Computed values

r²SCAN+rVV10 gives Cs$_{2}$NaSbSe$_{4}$ (Fddd) an E$_{form}$ of -0.9 eV per atom. DFT-r2SCAN gives stannite Cu$_{2}$CdGeTe$_{4}$ an E$_{form}$ of -0.2 eV per atom. DFT-r2SCAN predicts that Hf$_{2}$AgAuIn$_{2}$ (P-4m2) has an E$_{form}$ of -0.3 eV per atom. DFT-r2SCAN predicts that Rb$_{3}$Na$_{2}$Lu$_{5}$O$_{10}$ (C2/m) has an E$_{form}$ of -3.0 eV per atom. DFT-PBE gives alpha-NaFeO2-type KBiSe$_{2}$ an E$_{form}$ of -0.8 eV per atom. DFT-r2SCAN predicts that Nb$_{3}$MnCo$_{4}$B$_{2}$ (P4/mbm) has an E$_{form}$ of -0.3 eV per atom. DFT-PBE predicts that Sr$_{2}$MnP$_{2}$ (Ibam) has an E$_{form}$ of -0.9 eV per atom. r²SCAN+rVV10 gives LiAg$_{2}$PS$_{4}$ (I-42m) an E$_{form}$ of -0.5 eV per atom. DFT-r2SCAN gives NiCd$_{2}$ (P4/mmm) an E$_{form}$ of 0.0 eV per atom. DFT-r2SCAN gives Ti$_{3}$Pt (Pm-3m) an E$_{form}$ of -0.5 eV per atom. PBE+U gives NaFe2OF5 (Imm2) an E$_{form}$ of -2.5 eV per atom. DFT-r2SCAN gives LaHgF$_{5}$ (P-6m2) an E$_{form}$ of -3.1 eV per atom.